DFT results

Within DFT (r2SCAN), Sc4RhAg3 (P4/mmm) is found to have a modulus of rigidity (G) of 29.5 GPa, a Young's modulus of elasticity of 80.5 GPa, a Poisson ratio (ν) of 0.37, a density of 6.61 g/cm³, an incompressibility K of 100 GPa and a universal anisotropy index (5G_V/G<sub>R</sub> + K<sub>V</sub>/K<sub>R</sub> − 6) of 1.4.
Within DFT (r2SCAN), Mg<sub>3</sub>Ir<sub>3</sub>Ga<sub>2</sub>B (P-62m) is found to have a minimum Ir–B interatomic distance of 2.27 Å, a minimum Mg–B interatomic distance of 2.57 Å and a minimum Ir–Ga interatomic distance of 2.64 Å.
TiNb<sub>2</sub>Pd (F-43m) was studied in DFT (r2SCAN), where its real permittivity ε′ at 633 nm equals -16 and its imaginary relative permittivity (2nk) at 633 nm equals 54.
Ca<sub>5</sub>CuAu<sub>2</sub> (Pbam) was studied in DFT (r2SCAN), where its lightness (L*) equals 88, its CIE a* equals -1, its b* (CIELAB color) equals 1 and its C* equals 1.
Within DFT (r2SCAN), TaFeIrZn (F-43m) is found to have a D(E<sub>F</sub>) of 0.72 per eV per atom.
Tl<sub>2</sub>Cu<sub>2</sub>SnS<sub>4</sub> (Ibam) was studied in DFT (r2SCAN), where its convex hull distance ΔE<sub>hull</sub> equals 35 meV per atom, its cohesive energy (E<sub>coh</sub>) equals 3.42 eV/atom, its density equals 6.28 g/cm³ and its DFT+SOC formation energy equals -0.377 eV/atom.
La<sub>2</sub>ZrPt<sub>4</sub>Ge<sub>3</sub> (P-4m2) was studied in DFT (r2SCAN), where its unscreened Drude plasma energy equals 2.99 eV, its minimum principal-axis bare plasma energy ħω_p,min equals 2.34 eV, its lowest plasmon excitation energy equals 14.28 eV, its solar absorptance at zero transmittance equals 49 %, its luminous transmittance of a 10 nm thick film equals 33 % and its width of the hyperbolic frequency range equals 0.00 eV.
Sc<sub>2</sub>HfGe<sub>2</sub> (P4/mbm) was studied in DFT (r2SCAN), where its D(E<sub>F</sub>) equals 0.84 per eV per atom.
CaMgInGa (F-43m) was studied in DFT (r2SCAN), where its ε″ (interband, 3 eV) equals 11 and its ε″ (interband, 5 eV) equals 3.1.
RbGd2AgS4 (Cmcm) was studied in r2SCAN+rVV10, where its m*<sub>DOS</sub> (electrons) equals 1.8 mₑ, its effective density of states in the conduction band at 300 K equals 5.9e+19 cm⁻³, its energy difference from the first conduction band to the next with the same spin equals 0.00 eV, its hole effective mass m<sub>p</sub>* equals 0.93 mₑ, its hole DOS effective mass equals 1.3 mₑ and its N<sub>V</sub> (300 K) equals 3.7e+19 cm⁻³.
Within r2SCAN+U, Sr<sub>2</sub>ScWO<sub>6</sub> (P2<sub>1</sub>/c) is found to have a minimum W–O interatomic distance of 1.92 Å, a minimum Sc–O interatomic distance of 2.06 Å and a minimum Sr–O interatomic distance of 2.56 Å.
Within DFT (r2SCAN), CaYCu (I4mm) is found to have a net magnetic moment μ of 0.14 μB per atom.
CsErTa6Br18 (P-31c) was studied in hybrid DFT (HSE06) (remark: 4f levels left out), where its calculated smallest direct gap equals 1.70 eV, its calculated E<sub>g</sub>^SOC equals 1.61 eV and its calculated direct gap E<sub>g</sub>,dir with spin-orbit coupling included equals 1.61 eV.
Within DFT (r2SCAN), Mg3NbPt4 (P4/mmm) is found to have an elastic stiffness constant C<sub>11</sub> of 280 GPa, an elastic stiffness constant C<sub>12</sub> of 70.6 GPa, an elastic stiffness constant C<sub>13</sub> of 126 GPa, an elastic stiffness constant C<sub>33</sub> of 196 GPa, an elastic stiffness constant C<sub>44</sub> of 97.5 GPa and an elastic stiffness constant C<sub>66</sub> of 61.7 GPa.
Within DFT (r2SCAN), Ca<sub>2</sub>PtAu<sub>2</sub> (C2/m) is found to have a formation energy from the elements of -0.81 eV/atom.
NaAgS<sub>2</sub>O<sub>3</sub>·H<sub>2</sub>O (Pc) was studied in DFT (r2SCAN), where its Pugh ratio (K/G) equals 2.88, its longitudinal sound velocity v<sub>L</sub> equals 3.93 km/s, its v<sub>t</sub> equals 1.91 km/s, its Debye sound velocity v<sub>D</sub> equals 2.15 km/s, its T<sub>Debye</sub> equals 268 K and its glass limit of κ<sub>lat</sub> equals 0.76 W/m·K.
SnTe<sub>5</sub> (C2/m) was studied in r2SCAN+rVV10, where its mean Bader effective charge Q<sub>B</sub> of Sn equals 0.85 e and its mean Bader effective charge Q<sub>B</sub> of Te equals -0.17 e.
SbPO<sub>2</sub>Cl<sub>6</sub> (P2<sub>1</sub>/c) was studied in r2SCAN+rVV10, where its oxygen 2p occupation number per atom equals 5.0, its normalized first moment of the occupied O 2p projected density of states about the VBM equals -3.61 eV, its chlorine 3p occupation number per atom equals 5.3 and its normalized first moment of the occupied Cl 3p projected density of states about the VBM equals -1.56 eV.
PdPtTeO<sub>6</sub> (P-31c) was studied in DFT (r2SCAN), where its normalized volume derivative of the magnetic moment, (V/M)(dM/dV) equals 0.14 and its incompressibility K equals 134 GPa.
BaBe2Si2O7 (Pnma) was studied in r2SCAN shifted to the HSE06 gap, where its direct-transition absorption onset at α = 1 × 10⁴ cm⁻¹ equals 8.22 eV, its calculated excess of the optical onset over the energy gap equals 0.62 eV, its direct-transition absorption onset at α = 10 × 10⁴ cm⁻¹ equals 8.57 eV, its coefficient of direct absorption for 589 nm light equals 0.00 per μm and its theoretical maximum power conversion efficiency of a 0.5 μm thick solar cell from direct absorption equals 0.0 %.
ZrRhAu (P6<sub>3</sub>/mmc) was studied in DFT (r2SCAN), where its minimum Zr–Rh interatomic distance equals 2.71 Å and its minimum Au–Au interatomic distance equals 2.73 Å.
Within DFT (r2SCAN), the Mössbauer signal from 119Sn nuclei in Pd<sub>15</sub>Sn<sub>4</sub>Te (P4/mmm) is found to have a site-averaged isomer shift δ<sub>IS</sub> (CaSnO<sub>3</sub> or SnO<sub>2</sub> reference) of 1.69 mm/s.
Within hybrid DFT (HSE06), Ag₂Pt₂US₆ (C2/m) is found to have a calculated smallest direct gap of 0.75 eV, a calculated E<sub>g</sub>^SOC of 0.42 eV and a calculated direct gap E<sub>g</sub>,dir with spin-orbit coupling included of 0.69 eV.
RuPt<sub>2</sub>Al<sub>4</sub> (R-3m) was studied in DFT (r2SCAN), where its optical reflectivity R at 450 nm equals 48 %, its optical reflectivity R at 550 nm equals 50 %, its optical reflectivity R at 633 nm equals 41 % and its optical reflectivity R at 650 nm equals 39 %.